formula; space group; theory; shear modulus of elasticity [GPa]; Young's modulus E [GPa]
Cs6CdBr6Cl2; No. 225; r2SCAN+rVV10; 6; 16
Be2(BO3)(NO3); No. 28; r2SCAN; 33; 89
Bi2ZnO6; No. 136; r2SCAN; 60; 159
Cr3SnN; P-4m2; r2SCAN; 45; 119
Mn2CuBe7Al2; No. 166; r2SCAN; 117; 264
BeCN2; No. 166; r2SCAN; 37; 102
La2Mo2O9; P1; r2SCAN; 36; 94
Pb6S5; No. 12; r2SCAN+rVV10; 19; 51
ScPS4; P21/c; r2SCAN+rVV10; 9; 23
Y3ScP4; No. 12; r2SCAN; 65; 157
LaCr2Fe2Al8; Fmmm; r2SCAN; 78; 185
Mn2MoIn; No. 225; PBEsol; 73; 188